DFT results

HSE06-D3(BJ)//r2SCAN+rVV10 gives the reaction O-H* + Hf(NMe2)4 → O-Hf(NMe2)3* + HNMe2 (Hf(NMe2)4 = tetrakis(dimethylamido)hafnium) on aminated m-HfO2(001) (3.8 μ-NH2 and 3.8 μ-OH per nm²) (in-plane cell area 1.06 nm²) (remark: r2SCAN+rVV10 missed its lab check on barriers; a lower path may exist; crowded by its periodic images; the slab has a lower form) an energy barrier with respect to the adsorbed state of 0.33 eV and a transition-state energy referenced to the reactants at infinite separation of -1.34 eV.